Calculated properties

dissociation of adsorbed Rh(hfac)(CO)2 into adsorbed Rh(hfac)(CO) and adsorbed CO on Rh(211) carrying 5.6 preadsorbed O atoms per nm², 1.78 nm² cell, hfac: hexafluoroacetylacetonate
functional: harmonic transition-state theory on optB88-vdW//rev-vdW-DF2
remark: the same calculation in rev-vdW-DF2 missed its lab check on clean surfaces' barriers; may be too fast, as any rise to the separated fragments isn't counted
log10 kf(200 °C) in s⁻¹: 10.9
log10 kf(300 °C) in s⁻¹: 11.3
log10 kf(400 °C) in s⁻¹: 11.5
log10 of the reactive sticking coefficient at 300 °C, neglecting site blocking by the layer: 0.0